Computed values

Crystal  Space group  System  Theory  Remark  Result
CuAu-I ordered InGaAs2  P-4m2  Fe on Ga's site, an ordered alloy, in its lowest form at each charge  r2SCAN meta-GGA  not checked against measurements  lowest principal value of the elastic dipole (positive if it expands the crystal) (charge -1, Fermi level at the valence band top) -1.1 eV; middle principal value of the elastic dipole (positive if it expands the crystal) (charge -1, Fermi level at the valence band top) -1.1 eV; highest principal value of the elastic dipole (positive if it expands the crystal) (charge -1, Fermi level at the valence band top) -0.2 eV
HZO (HfZrO₄)  Pc  lanthanum–yttrium complex (La_Hf–Y_Zr), an ordered alloy, in its lowest form at each charge  r2SCAN meta-GGA  the pair may not be bound; not checked against measurements  lowest principal value of the elastic dipole (positive if it expands the crystal) (charge -2, Fermi level at the valence band top) 22.5 eV; middle principal value of the elastic dipole (positive if it expands the crystal) (charge -2, Fermi level at the valence band top) 29.0 eV; highest principal value of the elastic dipole (positive if it expands the crystal) (charge -2, Fermi level at the valence band top) 38.9 eV
gallium phosphide (GaP)  -  platinum-for-gallium substitution, in its lowest form at each charge  DD-r²SCAN  the spin is unsure; not checked against measurements  lowest principal value of the elastic dipole (positive if it expands the crystal) (charge +1, Fermi level at the valence band top) -4.5 eV; middle principal value of the elastic dipole (positive if it expands the crystal) (charge +1, Fermi level at the valence band top) -4.5 eV; highest principal value of the elastic dipole (positive if it expands the crystal) (charge +1, Fermi level at the valence band top) 6.1 eV
wurtzite beryllium oxide  -  fluorine–fluorine complex (F_O–F_O), in its lowest form at each charge  r2SCAN meta-GGA  not checked against measurements  lowest principal value of the elastic dipole (positive if it expands the crystal) (charge -2, Fermi level at the valence band top) 15.8 eV; middle principal value of the elastic dipole (positive if it expands the crystal) (charge -2, Fermi level at the valence band top) 17.3 eV; highest principal value of the elastic dipole (positive if it expands the crystal) (charge -2, Fermi level at the valence band top) 42.2 eV